Computed values

crystal & functional & remark & 0 K thermochemical threshold energy [eV] \\
\hline
the gas-phase dissociative ionization e⁻ + GaF(OH)2 → Ga(OH)2⁺ + F + 2 e⁻ & B2GP-PLYP-D3(BJ)//ωB97X-D3(BJ) & not checked against measurements & 13.09 \\
gas-phase dissociative ionization e⁻ + GaMe2(CH2SiMe3) → GaMe(CH2SiMe3)⁺ + CH3 + 2 e⁻ & PBE0-D3(BJ)//ωB97X-D3(BJ) & not checked against measurements & 8.73 \\